Calculations on gaseous SiCl3(NSi2H6) (name: trichloro(disilylamino)silane) with CCSD(T)//ωB97X-D3(BJ) (remark: not checked against measurements) yield a vertical ionization energy of 10.35 eV, an adiabatic ionization energy of 9.65 eV, an adiabatic electron affinity of 0.44 eV and an anion vertical detachment energy of 2.79 eV. Calculations on the 24 Zn atoms in non-crystalline In–Ga–Zn oxide with [In]:[Ga]:[Zn] = 1:3:2 (undefected host, quenched structure no. 2) with r²SCAN (remark: such values missed their lab check; a learned potential made the glass) yield a mean size of the quadrupole coupling C_Q of ⁶⁷Zn (over all) of 22.2 MHz, a mean size of the quadrupole coupling C_Q of ⁶⁷Zn (over the 19 bonded to 4 O) of 22.7 MHz and a mean size of the quadrupole coupling C_Q of ⁶⁷Zn (over the 4 bonded to 5 O) of 22.8 MHz. Calculations on a carbon interstitial (C_{i}) in trinickel aluminide (Ni3Al) in Pm-3m (energetically preferred site, C with 6 neighboring Ni) with r²SCAN (remark: run without spin, though r2SCAN would give the crystal moments; rough, from a coarse k-mesh) yield a relaxation volume of 7.8 Å³. With PBE0-D3(BJ), we obtain for gaseous AlCl3(NMe3) a dipole moment of 6.62 D, a HOMO energy of -8.42 eV, a calculated HOMO-LUMO gap of 7.86 eV, a zero-point energy of 339.6 kJ/mol, a standard entropy at 298 K of 427 J/(mol K) and a harmonic wavenumber of the strongest infrared band of 557 cm-1. Calculations on a free-standing (-111) slab of monoclinic (P21/c) ZrO2 with 6 cation layers (bare, defects per 44 Å²: 1 Sr on Zr and 1 V_O, dopant position: cation layer 1 (surface)) with r2SCAN on r2SCAN+rVV10 geometries (remark: the same calculation in r2SCAN+rVV10 missed its lab check) yield a segregation energy from the film's middle (negative if favorable) of -2.346 eV per Sr. Calculations on the reaction MoOF4 → MoOF3* + F* at a full inhibitor layer of acetic acid (bound by AcOH + NH2* → C2H3O2* + NH3; 4.3 per nm²), less one molecule per cell, on amorphous Si3N4, surface groups: 4.3 NH2/nm² + 4.3 NH/nm² (1.16 nm² supercell) with rev-vdW-DF2//r2SCAN+rVV10 (remark: not checked against measurements; its edge-sharing tetrahedra may be unusually reactive; one patch of a glass that a learned potential made; other bonds change too; the slab has a lower form) yield a reaction energy (from the separated reactants to the adsorbed products) of -1.28 eV. Calculations on the reaction TiH(CH3)Cl2* → Ti(CH3)Cl2* + H* on Al-terminated γ-TiAl(110) with r2SCAN+rVV10//rev-vdW-DF2 (remark: this method puts whole depositions too far uphill; the energy of spin polarization is rev-vdW-DF2's; the slab's lower magnetic state isn't used) yield a reaction energy (each species adsorbed separately) of 0.02 eV. With GGA-PBEsol, we obtain for hydrogen at a Σ = 17 (410)[001] symmetrical tilt boundary in an fcc copper bicrystal (areal solute density 1/0.79 nm⁻²) (remark: only its sign in r2SCAN was checked against measurements) a Rice-Wang change in the work of separation per solute atom (negative if embrittling) (solute left where the cleavage finds it) of -0.35 eV. With DD-PBE0 on r2SCAN geometries, we obtain for Cd interstitial in carbon-doped oxide (SiCOH) with CH3:Si = 2:3 (net charge +1, Fermi energy at midgap, cell average over ground-state sites) (remark: not checked against measurements; the glass is a bond-switching model) a solution energy (against a free Cd atom) of 0.62 eV. Calculations on a free-standing 0.43 nm diameter [10-10] nanowire of Co in P63/mmc (6 atoms per repeat) with GGA-PBEsol (remark: a lower magnetic state may have been missed) yield a largest atomic magnetic moment of 1.97 μB, a lowest atomic magnetic moment (negative if opposed to the largest) of 1.78 μB and a net sum of the atomic magnetic moments (per 6-atom cell) of 11.44 μB. With r2SCAN+rVV10, we obtain for the etch step *WOCl2 + *Cl → WOCl3(g) (the W is an adatom, and takes Cl from the terrace) on (110) surface of tungsten carrying 3.5 Cl per nm² on the terrace (1.13 nm² surface cell) (remark: not checked against measurements; a higher saddle may lie on the way) an activation barrier of 0.66 eV. With r2SCAN on r2SCAN+rVV10 geometries, we obtain for the adsorbed product of the step O-H* + HfCl4 → O-HfCl3* + HCl on amorphous InGaZnO4 surface at a coverage of 6.9 OH per nm² (surface coverage 0.86 nm⁻²) (remark: one small patch, and a learned potential made the glass; the surface is metastable, as it has a lower form; the product may have lower forms) a shift of the vacuum level by the adsorbate (relative to the adsorbate-free surface) of 0.40 eV. With r2SCAN+rVV10, we obtain for N,N'-dimethyl-2,4-pentanediimine (enamine) adsorbed on hydroxylated α-Al2O3(0001), with 15.3 bridging OH per nm² (not dissociated, surface concentration 0.73E14 cm-2) (remark: not checked against measurements) an adsorption energy (negative if bound) of -1.07 eV. Calculations on an isolated pair of neutral V and In atoms (lowest electronic state found, classical scattering by the repulsive part of the potential, by centre-of-mass energy) with scalar-relativistic r2SCAN (remark: not checked against measurements) yield a momentum-transfer cross section (at 100 eV) of 4.47 Å², a momentum-transfer cross section (at 300 eV) of 2.67 Å², a momentum-transfer cross section (at 1000 eV) of 1.42 Å² and a momentum-transfer cross section (at 3000 eV) of 0.738 Å². With ωB97M-V//ωB97X-D3(BJ), we obtain for the gas-phase reaction CH3CH2OH + Si(NH2)(OSiH3)3 → NH3 + Si(OSiH3)3(OCH2CH3) (second reactant: a molecular model of an amino group on oxide; surface modeled: silicon oxynitride) (remark: not checked against measurements) a reaction enthalpy at 298 K of -50.2 kJ/mol, a Gibbs energy of reaction at 100 °C and 1 bar of -37.0 kJ/mol, a Gibbs energy of reaction at 200 °C and 1 bar of -32.5 kJ/mol, a Gibbs energy of reaction at 300 °C and 1 bar of -27.8 kJ/mol and a Gibbs energy of reaction at 400 °C and 1 bar of -22.9 kJ/mol. Calculations on a single Fe adatom on Ru(0001) (unreacted with the surface) with r2SCAN+rVV10 (remark: this method missed its lab check) yield a binding energy against the free atom (positive if bound) of 4.37 eV. With HSE06 on r2SCAN geometries, we obtain for an In atom (bonded to 5 O; 3.48 Å from the defect) at an O vacancy holding two H (charge 0; as two H on metals; the missing O was bonded to 4 In; nearest metals In at 2.0 Å, In at 2.1 Å, In at 2.9 Å, In at 3.2 Å and In at 3.6 Å) in amorphous In2O3 (remark: such values missed their lab check, which had only other elements; a learned potential made the glass; the structure isn't a minimum in HSE06) a quadrupole coupling C_Q of ¹¹⁵In of -156 MHz. With PBE0-D3(BJ)/SMD//B3LYP-D4, we obtain for the aqueous Si(NHSiH3)(OSiH3)(OH)-OSiH3 + HF + H3O⁺ reaction (Si–O cleavage, silicon oxynitride cluster model) (3 additional explicit water molecules, 1 M preassociated etchant, associative pathway) (remark: this method missed its lab check; the change with temperature is unreliable) a log10 of the Eyring rate per bond in s⁻¹ (80 °C, 1 mol/L of preassociated etchant) of 5.3. Calculations on an ordinary Si–Si bond with additional H in the vicinity of the interface of SiO2 with (001) silicon (model 3) (1.6 Å from interface 1 on the Si side) with HSE (remark: one site in one model; the defect moves or rebonds away from this site; not checked against measurements) yield a binding energy (positive if bound) relative to a free H atom (charge +1 before and after) of 3.10 eV and a binding energy (positive if bound) relative to a free H atom (Fermi level at the VBM of Si) of 2.10 eV. With HISS, we obtain for regular network Zr-O bond near the interface of a-SiO2 with an a-ZrO2 overlayer (2.1 Å into the amorphous ZrO2 from interface 1, total charge 0, reaction: Zr-O + H2O → Zr-OH + H-O) (remark: one path at one site in one model; the bonds that change differ from those named; an end point may not be fully relaxed; may include a change elsewhere in the stack; more than one step, with one saddle converged; not checked against measurements) an energy of the transition state relative to the neutral site alone and H2O in the gas of 1.70 eV. With r2SCAN on HSE06 geometries, we obtain for a chlorine-on-arsenic substitution (Cl_{As}) in ZB gallium(III) arsenide (charge +1, spin 1/2, about C3v symmetry, nucleus: Ga with 4 As at 2.45 Å, 4.0 Å from the atom with the most spin, mean of 3 alike) (remark: this charge is never the stable one; the isotropic part lacks core polarization; in a test radical the isotropic part was over 25% off the all-electron value) an isotropic ⁶⁹Ga hyperfine coupling a of 168 MHz and an axial ⁶⁹Ga hyperfine coupling b (A∥ = a + 2b) of 5.83 MHz. Calculations on a Si atom (in C4H12N2Si; bonded to 2 N, and to O of the surface) of the adsorbed product of the step O-SiH(NMe2)2* + H → O-Si(NMe2)2* + H2 (earlier: SiH(NMe2)3 binds at O-H and loses NMe2 as HNMe2) on low-cristobalite SiO2 (101) facet terminated by single silanols at 4.9/nm² (surface coverage 0.61 nm⁻²) with HSE06 ΔSCF on r2SCAN+rVV10 geometries (remark: its lab check passed, but had no case like this; the product may have lower forms) yield a core-level Si 2p3/2 binding energy (from the vacuum level of the adsorbate-free surface, calibrated to one measured line) of 107.04 eV and a core-level Si 2p3/2 binding-energy shift (relative to the substrate's own line) of -1.65 eV. Calculations on a Ga atom (bonded to 4 O; 3.41 Å from the defect) at an O vacancy holding one H (charge -1; as H on metal; the missing O was bonded to 2 In and 2 Ga; nearest metals Ga at 1.9 Å, Ga at 2.4 Å, In at 2.5 Å, In at 2.6 Å and In at 2.7 Å) in amorphous In-Ga oxide (In:Ga = 1:2) with LAK on r2SCAN geometries (remark: such values missed their lab check; a learned potential made the glass; metals trap two of the electrons, and in HSE06 such forms are almost never as stable as charge +1) yield a quadrupole coupling C_Q of ⁷¹Ga of -11.4 MHz. Calculations on an interstitial O at the 180° domain wall on (010) in polar orthorhombic (Pca21) HfO2 (opposite tetragonal-mode signs in the two domains, no polar-layer offset (locally Pbca), q = -2, defect at nonpolar parent coordinates (0, 0, 0.5), 53 Å² of DW per defect) with PBEsol on r2SCAN+rVV10 geometries (remark: not checked against measurements; the defect partly reverses its neighbours; the defect changes its form as the wall passes; a layer can be half reversed, so the wall's places are only nominal; the extra O can hold its layer partly reversed; uncorrected for its images' field, which can attract the wall) yield a binding energy to the wall (positive if they attract) of 0.016 eV.